{"formula": "uncovered (111) face of iridium", "case": "C atom (bonded to 3 H and N; one of 4 alike) of intact adsorbed SiMe2(NMe2)2, adsorbed at a surface density of 0.98 × 10¹⁴ per cm²", "xc": "r2SCAN on r2SCAN+rVV10 geometries", "atoms-in-molecules (AIM) charge on C in the ground state [e]": 0.25, "atoms-in-molecules (AIM) charge on C with the core vacancy present and its charge counted [e]": -0.81, "number of electrons gained by the adsorbate on core-hole formation from Bader analysis, which overestimates the charge transfer": 0.46, "spread of the C 1s initial-state shifts across like atoms (highest minus lowest) [eV]": 0.07}
{"formula": "uncovered (110) face of molybdenum", "case": "C atom (bonded to 3 H and C) of intact adsorbed SiMe3(OEt), adsorbed at a surface density of 0.89 × 10¹⁴ per cm²", "xc": "r2SCAN on r2SCAN+rVV10 geometries", "atoms-in-molecules (AIM) charge on C in the ground state [e]": 0.07, "atoms-in-molecules (AIM) charge on C with the core vacancy present and its charge counted [e]": -1.14, "number of electrons gained by the adsorbate on core-hole formation from Bader analysis, which overestimates the charge transfer": 0.38}
{"formula": "gaseous di-sec-butylamine (HNsBu2)", "case": "C atom (bonded to 2 H and 2 C; one of 2 alike), isolated molecule", "xc": "r2SCAN on r2SCAN+rVV10 geometries", "atoms-in-molecules (AIM) charge on C in the ground state [e]": 0.06, "atoms-in-molecules (AIM) charge on C with the core vacancy present and its charge counted [e]": -1.08, "spread of the C 1s initial-state shifts across like atoms (highest minus lowest) [eV]": 0.17}
{"formula": "uncovered (110) face of tungsten", "case": "C atom (in C8H10O2Ru; bonded to O and Ru, and to 3 W of the surface) of the adsorbed product of the step Ru(dmbd)(CO)3 → Ru(dmbd)(CO)2* + CO* (dmbd = 2,3-dimethylbutadiene), adsorbed at a surface density of 0.88 × 10¹⁴ per cm²", "xc": "r2SCAN on r2SCAN+rVV10 geometries", "remark": "the product may have lower forms", "atoms-in-molecules (AIM) charge on C in the ground state [e]": -0.21, "atoms-in-molecules (AIM) charge on C with the core vacancy present and its charge counted [e]": -0.72, "number of electrons gained by the adsorbate on core-hole formation from Bader analysis, which overestimates the charge transfer": 1.04}
{"formula": "clean α-Al2O3(0001) surface", "case": "C atom (bonded to 3 H and Al, and to Al of the surface; one of 3 alike) of intact adsorbed AlMe3, adsorbed at a surface density of 0.73 × 10¹⁴ per cm²", "xc": "r2SCAN on r2SCAN+rVV10 geometries", "remark": "at best metastable, as a reacted form is lower", "atoms-in-molecules (AIM) charge on C in the ground state [e]": -0.84, "atoms-in-molecules (AIM) charge on C with the core vacancy present and its charge counted [e]": -1.41, "number of electrons gained by the adsorbate on core-hole formation from Bader analysis, which overestimates the charge transfer": 0.16}
{"formula": "IrSi", "sg": "Pnma", "case": "one C atom captured by the Si monovacancy, C adjacent to 4 Ir", "xc": "r2SCAN meta-GGA", "net Bader charge of carbon [e]": -0.46, "V_Bader(C) [Å³]": 8.8}
{"formula": "gaseous 4-methylamino-3-penten-2-one (Hacnac)", "case": "C atom (bonded to 3 H and N), isolated gas-phase molecule", "xc": "r2SCAN on r2SCAN+rVV10 geometries", "atoms-in-molecules (AIM) charge on C in the ground state [e]": 0.38, "atoms-in-molecules (AIM) charge on C with the core vacancy present and its charge counted [e]": -0.73}
{"formula": "uncovered (0001) face of ruthenium", "case": "C atom (in C4H10AlO; bonded to H, O and 2 C) of reacted AlMe2(OiPr) (split into C4H10AlO (on Ru) and CH3 (on Ru)), adsorbed at a surface density of 0.99 × 10¹⁴ per cm²", "xc": "r2SCAN on r2SCAN+rVV10 geometries", "remark": "other products may be lower", "atoms-in-molecules (AIM) charge on C in the ground state [e]": 0.54, "atoms-in-molecules (AIM) charge on C with the core vacancy present and its charge counted [e]": -0.56, "number of electrons gained by the adsorbate on core-hole formation from Bader analysis, which overestimates the charge transfer": 0.54}
{"formula": "clean CoSi2(111) surface with Si–Co–Si trilayer termination", "case": "C atom (bonded to 2 F and C, and to Si of the surface; one of 2 alike) of intact adsorbed hexafluorobutadiene, adsorbed at a surface density of 0.91 × 10¹⁴ per cm²", "xc": "r2SCAN on r2SCAN+rVV10 geometries", "remark": "at best metastable, as a reacted form is lower", "atoms-in-molecules (AIM) charge on C in the ground state [e]": 0.71, "atoms-in-molecules (AIM) charge on C with the core vacancy present and its charge counted [e]": 0.04, "number of electrons gained by the adsorbate on core-hole formation from Bader analysis, which overestimates the charge transfer": 0.55}
{"formula": "alpha-quartz SiO2", "sg": "P3_221", "case": "C_O–Na_i pair, charge -1, atom: C with 3 Si at 1.75 to 1.76 Å, part of the defect", "xc": "r2SCAN meta-GGA", "QTAIM atomic charge of C in the ground state [e]": -2.78}
{"formula": "beta-Si3N4", "case": "C_Si–H_i pair, charge +1, atom: C with 3 N at 1.37 to 1.41 Å, part of the defect", "xc": "r2SCAN meta-GGA", "QTAIM atomic charge of C in the ground state [e]": 1.55}
{"formula": "clean, dimerized Si0.5Ge0.5(100) with p(2x2) dimer buckling", "case": "C atom (in C4H10Al; bonded to 2 H, C and Al; one of 2 alike) of reacted AlEt3 (split into C4H10Al (on Ge) and C2H5 (on Si)), adsorbed at a surface density of 0.82 × 10¹⁴ per cm²", "xc": "r2SCAN on r2SCAN+rVV10 geometries", "remark": "one random arrangement of the alloy; other products may be lower", "atoms-in-molecules (AIM) charge on C in the ground state [e]": -0.70, "atoms-in-molecules (AIM) charge on C with the core vacancy present and its charge counted [e]": -1.37, "number of electrons gained by the adsorbate on core-hole formation from Bader analysis, which overestimates the charge transfer": 0.22}
{"formula": "hydroxylated (-111) surface of monoclinic HfO2 with 2.3 terminal and 2.3 bridging OH groups per nm²", "case": "C atom (bonded to H, 2 C and Hf; one of 8 alike) of intact adsorbed Hf(MeCp)2Me(OMe), adsorbed at a surface density of 0.76 × 10¹⁴ per cm²", "xc": "r2SCAN on r2SCAN+rVV10 geometries", "atoms-in-molecules (AIM) charge on C in the ground state [e]": -0.17, "atoms-in-molecules (AIM) charge on C with the core vacancy present and its charge counted [e]": -1.26, "number of electrons gained by the adsorbate on core-hole formation from Bader analysis, which overestimates the charge transfer": 0.11, "spread of the C 1s initial-state shifts across like atoms (highest minus lowest) [eV]": 0.37}
{"formula": "bare, unpassivated (110) RuAl", "case": "C atom (bonded to 3 H and Al) of intact adsorbed AlMe2(OiPr), adsorbed at a surface density of 1.00 × 10¹⁴ per cm²", "xc": "r2SCAN on r2SCAN+rVV10 geometries", "remark": "at best metastable, as a reacted form is lower", "atoms-in-molecules (AIM) charge on C in the ground state [e]": -0.70, "atoms-in-molecules (AIM) charge on C with the core vacancy present and its charge counted [e]": -1.35, "number of electrons gained by the adsorbate on core-hole formation from Bader analysis, which overestimates the charge transfer": 0.52}
{"formula": "4H-SiC", "case": "C_i–C_i pair, 4H polytype, charge 0, on the C site with 4 Si at 1.88 to 1.90 Å, atom: C with 1 C at 1.45 Å and 3 Si at 1.82 to 1.86 Å, bonded to the defect's own C", "xc": "r2SCAN meta-GGA", "QTAIM atomic charge of C in the ground state [e]": -1.98, "C Bader charge variation ΔQ with respect to the perfect lattice [e]": 0.75}
{"formula": "bare InP(110)", "case": "C atom (bonded to H and 2 C) of intact adsorbed acetylacetone (enol), coverage 0.68 per nm²", "xc": "r2SCAN on r2SCAN+rVV10 geometries", "remark": "less sure, as electrons probably drifted into a level that the hole pulls down", "atoms-in-molecules (AIM) charge on C with the core vacancy present and its charge counted [e]": -1.27, "number of electrons gained by the adsorbate on core-hole formation from Bader analysis, which overestimates the charge transfer": 0.26}